Calculated properties

| formula | space group | case | method | ionization potential [eV] |
|---|---|---|---|---|
| PbSe2 | C2/m | (10-1) surface, ending in Se over Se and Pb, from the bulk band edges | r²SCAN+rVV10 | 5.33 |